Within HSE06, O-vacancy defect near the interface of an amorphous HfO2 film on amorphous InGaZn4O7 (site with 1 Ga, 1 Hf and 1 Zn neighbors in amorphous InGaZn4O7, 0.6 Å away from interface 1) (remark: one site in one model; one charge is only metastable; the glass itself may hold the carrier; not converged with the cell's size; this method missed its lab check; includes rebonding) is found to have an energy of the vertical 0 → +1 charge transition level measured from the valence band edge of amorphous InGaZn4O7 of 1.11 eV, a lattice relaxation energy following the vertical 0 → +1 transition of 1.42 eV and a ΔQ = (Σ mi ΔR_i²)^½ between charge states +1 and 0 of 15.3 amu^½ Å.